hexagonal niobium diboride by DFT-r2SCAN -> reflectivity R(λ = 589 nm) 70.45 %, refractive index at 589 nm 2.195, imaginary refractive index (589 nm) 4.417, refractive index at 193 nm 2.409, imaginary refractive index (193 nm) 1.974
gold zinc germanide (AuZn2Ge) in P4/mmm by DFT-r2SCAN -> reflectivity R(λ = 589 nm) 75.93 %, refractive index at 589 nm 2.610, imaginary refractive index (589 nm) 5.508, refractive index at 193 nm 0.838, imaginary refractive index (193 nm) 1.902
SbRuO3 in Pm-3m by DFT-PBEsol (remark: doubtful) -> reflectivity R(λ = 589 nm) 56.55 %, refractive index at 589 nm 1.561, imaginary refractive index (589 nm) 2.795
Mn4CoAl5 in P4/mmm, -0.5% biaxial strain in the (001) plane by DFT-r2SCAN -> reflectivity R(λ = 589 nm) 49.67 %, refractive index at 589 nm 2.617, imaginary refractive index (589 nm) 2.778, refractive index at 193 nm 2.019, imaginary refractive index (193 nm) 2.337
tungsten(IV) telluride in Cmce, on the lattice of MnTe2 by rev-vdW-DF2 -> reflectivity R(λ = 589 nm) 38.45 %, refractive index at 589 nm 2.489, imaginary refractive index (589 nm) 2.001, refractive index at 193 nm 1.679, imaginary refractive index (193 nm) 2.395
Hf3GeO in Cmcm by DFT-PBEsol -> reflectivity R(λ = 589 nm) 48.95 %, refractive index at 589 nm 3.140, refractive index at 193 nm 1.818
lutetium tantalum niobium oxide (Lu2TaNbO8) in P2 by HSE06+BSE -> reflectivity R(λ = 589 nm) 13.76 %, refractive index at 589 nm 2.179